Formula	Symmetry	System	Method	Remark	Result	experiment
GaBN2	P-6m2	-	DFT-HSE06	-	computed smallest direct gap 3.652 eV	-
Zn4GeSiO8	#82	-	DFT-PBEsol	without LO-TO splitting	highest zone-center phonon frequency 877 cm-1	-
Si2GeO6	#21	7.5 GPa	DFT-PBEsol	-	volume 13.8 Å³/atom	-
3R-molybdenum diselenide	-	biaxially strained by -1.5% in the (0001) plane	PBE+D3(BJ)	-	mean electron effective mass 0.49 m_e	MoSe2 (P63/mmc): electron mass = 0.8 m_e (monolayer)
Sn2Pb3Si3	#156	-	DFT-PBE	-	formation energy 0.38 eV/atom	-
InGaSSe	P-6m2	+2% biaxial strain in the (0001) plane	PBE+D3(BJ)	-	computed smallest direct gap 0.257 eV	-
Nb4AsP3	#5	-1% [010] uniaxial strain	MACE-MPA-0 (machine-learned potential)	-	energy relative to the unstrained cell 1.105 meV/atom; uniaxial stress, positive in tension -2.212 GPa	-
WMoP2I2	P-6m2	-	PBE+D3(BJ)	-	density of states within about 0.2 eV of the Fermi level 0.566 states/eV per atom	-
CdZnO2	#156	-	DFT-PBEsol	-	lowest optical phonon at the zone centre (negative if imaginary) 62.23 cm⁻¹	-
Ge2STe	#8	-	HSE06@PBE	-	computed smallest direct gap 0.798 eV	-
Al7P3As2Sb2	R3m	-	WC	-	formation energy -0.38 eV/atom	-
Hf2VPtSi4	#6	+2% [100] uniaxial strain	DFT-PBEsol	-	volume 15.7 Å³/atom	-